With r²SCAN ΔSCF on r²SCAN+rVV10 geometries, we obtain for a surface Hf atom (bonded to 6 O, and to I of the adsorbate; 3.2 Å below the adsorbate-free surface's top heavy atom) beside reacted SiI4 (split into I3Si (on O) and I (on Hf)) on a-HfO$_{2}$ (6.7 OH/nm²) (coverage 0.84 per nm²) (remark: its lab check passed, but had no case like this; one small patch, and a learned potential made the glass; other products may be lower; less sure for a transition metal in a compound) a Hf 4f7/2 chemical shift referenced to the substrate's own Hf 4f7/2 line of 0.31 eV, an initial-state term of ΔE$_{B}$(Hf 4f7/2) relative to the substrate line of 0.39 eV and a final-state relaxation term in BE(Hf 4f7/2) − BE(substrate Hf 4f7/2) of -0.08 eV.